DFT results

According to HSE06 ΔSCF on r²SCAN geometries, a Zn atom (neighbours O at 1.88, 1.97 and 1.98 Å; H at 1.74 Å; nearest metal In at 2.99 Å; 1.74 Å from the defect) at an O vacancy holding one H (charge +1; as H on metal; the missing O was bonded to 1 In, 1 Ga and 1 Zn; nearest metals In at 2.0 Å, Zn at 2.0 Å, Ga at 3.4 Å, In at 3.6 Å and Zn at 4.1 Å) in amorphous InGaZnO4 of low density (4.75 g/cm³) (remark: not checked against measurements; a learned potential made the glass; without the cell's charged background, about 0.2 eV higher per unit of positive charge) has a Zn 2p chemical shift in binding energy, referenced to the average of all Zn sites in the defect-free film of 0.24 eV.